When Cu3AsSe2S2 (Cmm2) is calculated with PET-MAD-S 1.6 (machine-learned potential), the atomic volume is 20 Å^3/atom.

We ran PW91 on As2Ga5P2Sb (I-4m2, No. 119) and found that its CBM effective mass is 0.05 m0.

We ran PBE on FeCo9 (Amm2) (-1% uniaxial strain along [010]) and found that its lattice constant a is 4.068 Å, its unit-cell parameter b is 2.472 Å, its c-axis length is 21.71 Å, its mass density is 8.921 g cm⁻³, its average distance from each atom to its closest neighbor is 2.472 Å and its smallest first-neighbour distance of iron is 2.472 Å.

We ran PBE on Sr2RuHfO6 (P4/mmm) (at 8 GPa) and found that its total magnetic moment per atom is 0.2 Bohr magnetons per atom.

We ran PBEsol on Ge3N8Si3 (P-6, No. 174) (+1% [0001] uniaxial strain) and found that its atomic volume is 11 Å^3/atom.

When ScInO3 (I4/mcm) is calculated with LDA, the formation energy from the elements is -2.4 eV per atom.

When CdGeO4Zn (Imma, No. 74) (same cell size and shape as CdZnSiO4) is calculated with HSE06@PBE, the computed direct band gap is 2.325 eV.

We ran PBEsol on S6SnTa3 (P6_3/mcm, No. 193) (-2.4% (11-20) biaxial strain, out-of-plane dimension fixed) and found that its average distance from each atom to its closest neighbor is 2.471 Å, its smallest first-neighbour distance of tantalum is 2.436 Å and its distance from tantalum to the furthest atom in its first coordination sphere is 2.480 Å.